Computed values

GGA-PBEsol gives La₂Mn₃Ir₃Ge₄ (P2/m) (under biaxial strain of +0.75% in the (001) plane) a net magnetic moment μ of 0.57 μB/atom.
PET-OMat-S (machine-learned potential) gives Hf₅SiN₈ (R3̄m) a Voigt–Reuss–Hill shear modulus of 89.12 GPa, a polycrystalline Young's modulus (Hill) of 233.9 GPa, a c11 of 385.7 GPa, a c12 of 138.1 GPa, a c13 of 124.6 GPa and a c33 of 328.9 GPa.